First-principles data

According to Stillinger-Weber (force field), the (100) surface of HgZnSe2 (Pna21) (14.3 Å film) has a surface energy of 0.62 J/m2.
At the HSE06 level, the (100) surface of MnPdP (P4/nmm) (9.1 Å film) (remark: doubtful: it includes the strain energy of another functional's geometry) shows a surface energy of 0.32 J/m2.
According to r²SCAN, the (001) surface of SrZnCl4 (I41/a) (7.1 Å film) has a surface energy of 0.24 J/m2.
According to PET-OMat-S (machine-learned potential), a (100) slab of monoclinic Fe2Pd3Ni (C2/m) (7.9 Å thin film) has a surface energy of 1.80 J/m2.
At the HISS level, a (11-20) slab of hexagonal LuTeH (P-6m2) (7.7 Å thin film) (remark: doubtful: it includes the strain energy of another functional's geometry) shows a surface energy of 0.71 J/m2.
According to MACE-MPA-0 (machine-learned potential), the (10-10) surface of Hf3Co2Zn3 (P-62m) (17.4 Å film) has a surface energy of 2.08 J/m2.
According to r²SCAN, a (100) slab of tetragonal Ti2PtNi2 (P4/mbm) (10.1 Å thin film) has a surface energy of 2.45 J/m2.
At the PBEsol level, a (11-20) slab of hexagonal KPbBi (P63mc) (9.3 Å thin film) shows a surface energy of 0.28 J/m2.
At the r²SCAN level, the (100) surface of IrRhCo2 (I-4m2) (7.2 Å film) shows a surface energy of 2.44 J/m2.
At the r²SCAN+D3(BJ) level, a (001) slab of orthorhombic Ti2AlO5 (Cmcm) (19.3 Å thin film) shows a surface energy of 1.87 J/m2.
According to HSE06, a (10-10) slab of trigonal Pd2Ag7 (P-31m) (4.3 Å thin film) (remark: doubtful: it includes the strain energy of another functional's geometry) has a surface energy of 1.06 J/m2.
According to HSE06, a (11-20) slab of trigonal MgLaNi2P2 (P-3m1) (4.0 Å thin film) (remark: doubtful: it includes the strain energy of another functional's geometry) has a surface energy of 1.10 J/m2.
According to MS0, a (001) slab of monoclinic MgSe2 (C2/m) (9.7 Å thin film) (remark: doubtful) has a surface energy of 0.41 J/m2.
According to r²SCAN, a (001) slab of tetragonal NdSF (P4/nmm) (6.8 Å thin film) has a surface energy of 0.57 J/m2.
According to HSE12s, a (11-20) slab of trigonal ZrNbCAs (P-3m1) (8.4 Å thin film) (remark: doubtful: it includes the strain energy of another functional's geometry) has a surface energy of 2.39 J/m2.
According to PBEsol, a (10-10) slab of hexagonal La3CoGa3Sn2 (P-62m) (12.8 Å thin film) has a surface energy of 0.84 J/m2.
According to HSE06, a (010) slab of orthorhombic Ca4AuSnN2 (Amm2) (3.5 Å thin film) (remark: doubtful: it includes the strain energy of another functional's geometry) has a surface energy of 0.85 J/m2.
According to r²SCAN, the (001) surface of BaCaPb (P4/nmm) (8.4 Å film) has a surface energy of 0.38 J/m2.
At the PBEsol level, a (001) slab of baryte-type caesium permanganate (7.9 Å thin film) shows a surface energy of 0.09 J/m2.
At the SG4 level, a (11-20) slab of hexagonal germanium carbide (GeC) (P-6m2) (4.8 Å thin film) (remark: doubtful: it includes the strain energy of another functional's geometry) shows a surface energy of 1.89 J/m2.
At the BLYP level, a (100) slab of tetragonal Ba2YO3F (P4/nmm) (10.8 Å thin film) shows a surface energy of 0.64 J/m2.
According to r²SCAN+SOC, a (010) slab of orthorhombic CsRbTlSb (Imm2) (12.4 Å thin film) (remark: doubtful: it includes the strain energy of another functional's geometry) has a surface energy of 0.22 J/m2.
According to HSE06, a (010) slab of monoclinic AgBi2S3F (P21/m) (5.9 Å thin film) has a surface energy of 0.30 J/m2.
At the PBEsol level, the (100) surface of In4GaAsSb4 (Imm2) (9.0 Å film) shows a surface energy of 0.46 J/m2.
At the LDA level, a (0001) slab of trigonal HgBi2 (P-3m1) (10.7 Å thin film) (remark: doubtful: it includes the strain energy of another functional's geometry) shows a surface energy of 0.72 J/m2.
According to LAK, a (110) slab of monoclinic In2F3 (C2/m) (8.2 Å thin film) (remark: doubtful: it includes the strain energy of another functional's geometry) has a surface energy of 0.25 J/m2.
According to PBEsol, a (110) slab of tetragonal V3Au2 (I4/mmm) (8.6 Å thin film) has a surface energy of 1.94 J/m2.
According to r²SCAN, a (010) slab of monoclinic PdNiGe2 (P21/m) (3.5 Å thin film) has a surface energy of 1.15 J/m2.
At the PBEsol level, a (110) slab of tetragonal RhGaO4 (I41md) (11.2 Å thin film) shows a surface energy of 1.38 J/m2.
According to r²SCAN, a (11-20) slab of trigonal ordered In0.75Al0.25As (P3m1) (6.3 Å thin film) has a surface energy of 0.58 J/m2.
At the r²SCAN level, the (110) surface of Pt2Cu3 (P42/m) (8.2 Å film) shows a surface energy of 2.03 J/m2.
At the LDA level, a (010) slab of monoclinic Mg2TaN3 (C2/m) (9.2 Å thin film) (remark: doubtful: it includes the strain energy of another functional's geometry) shows a surface energy of 3.46 J/m2.